Simulation summary

When a Zn atom (bonded to 4 O; 3.18 Å from the defect) at an O vacancy (charge +2; the missing O was bonded to 2 In and 1 Ga; nearest metals In at 2.5 Å, In at 2.6 Å, Ga at 2.6 Å, Ga at 3.2 Å and Zn at 3.2 Å) in non-crystalline InGaZnO4 formed by cooling at 3 kelvin per picosecond is calculated with r2SCAN (remark: such values missed their lab check; a learned potential made the glass), the ⁶⁷Zn quadrupolar coupling constant C_Q is -19.0 MHz and the electric field gradient asymmetry parameter is 0.63.